Simulation summary

CaFe2O4-type strontium indate, +1.6% (001) biaxial strain / DFT-PBEsol / lowest optical phonon at the zone centre (negative if imaginary) 64.57 cm⁻¹ / mean electronic relative permittivity 4.740 / long-wavelength refractive index (mean over directions) 2.177
ordered PbGe₀.₂₅Sn₀.₇₅ (#215) / rev-vdW-DF2 / lowest optical phonon at the zone centre (negative if imaginary) 12.28 cm⁻¹
ordered ZnSe₀.₅S₀.₅ (#160) / DFT-r2SCAN (remark: doubtful: the cell may not be fully relaxed) / lowest optical phonon at the zone centre (negative if imaginary) -97.47 cm⁻¹
A15 V3Sn (Pm-3n), +1% biaxial strain in the (001) plane / HSE12 / lowest optical phonon at the zone centre (negative if imaginary) 86.84 cm⁻¹
N3 Ti4 (#65), -2.25% [010] uniaxial strain / DFT-PBEsol / lowest optical phonon at the zone centre (negative if imaginary) 225.7 cm⁻¹
Bi4 S3 Sb2 (#164), +2.25% (0001) biaxial strain / HSE06+D3 / lowest optical phonon at the zone centre (negative if imaginary) -81.87 cm⁻¹
TiTaZn4 (P4/mmm) / MACE-MPA-0 (machine-learned potential) / lowest optical phonon at the zone centre (negative if imaginary) 80.70 cm⁻¹
B2 P1 Sb1 (#160), +1% [11-20] uniaxial strain / DFT-r2SCAN / lowest optical phonon at the zone centre (negative if imaginary) 86.62 cm⁻¹